Q: What does r2SCAN+rVV10 give for rhombohedral Tl3Bi3NpSe8 in R-3m?
A: The E_f is -0.7 eV per atom.

Task: estimate the r2SCAN result for rhombohedral TbCo12B6 in R-3m (remark: 4f moments left out).
Answer: logarithmic volume derivative of the magnetic moment 1.68 and bulk modulus −V(∂P/∂V) 220 GPa

Task: estimate the r2SCAN result for cubic Tb4Rh7Sb6 in Im-3m.
Answer: Tb 5d PDOS at EF (states/eV/Tb atom) 0.39, Rh 4d PDOS at EF (states/eV/Rh atom) 0.63, Sb 5s PDOS at EF (states/eV/Sb atom) 0.048 and Sb 5p PDOS at EF (states/eV/Sb atom) 0.25

Q: What does r2SCAN give for orthorhombic LaMg4Ga2 in Cmmm?
A: The ωp is 4.70 eV, the root mean square (RMS) electron velocity on the Fermi surface is 6.81 ×10⁵ m/s, the λ × ρ0 is 16.5 ×10⁻¹⁶ Ω m², the lowest plasma frequency ωp is 4.55 eV, the maximum plasma energy ħω_p is 4.94 eV and the ρλ product along the best axis is 15.4 ×10⁻¹⁶ Ω m².

Task: estimate the r2SCAN result for tetragonal ZrNi2P2 in I4/mmm.
Answer: density of states at the Fermi level 0.30 per eV per atom

Q: What does r2SCAN give for cubic SrIrAs in P2_13?
A: The mean atoms-in-molecules (AIM) charge on Sr is 1.41 e, the mean atoms-in-molecules (AIM) charge on Ir is -1.04 e and the mean atoms-in-molecules (AIM) charge on As is -0.38 e.

Q: What does r2SCAN+U+rVV10 give for triclinic CuCoBrCl3 in P1?
A: The average volume per atom is 25 Å^3/atom.

Task: estimate the r2SCAN result for NaCuZrTe2S in C2/m.
Answer: Cu 3d PDOS at EF (states/eV/Cu atom) 0.023, Zr 4d PDOS at EF (states/eV/Zr atom) 0.46, Te 5s PDOS at EF (states/eV/Te atom) 0.002, Te 5p PDOS at EF (states/eV/Te atom) 0.056 and S 3p PDOS at EF (states/eV/S atom) 0.037